Calculations on Ga2BN3 (100) in No. 44 (4.4 Å thick film) with vdW-DF2 (remark: doubtful: it includes the strain energy of another functional's geometry) yield a surface energy of 1.53 J/m2.

With r²SCAN+rVV10, we obtain for the (11-20) surface of WMoCrC3 in P3m1 (4.3 Å film) a surface energy of 3.99 J/m2.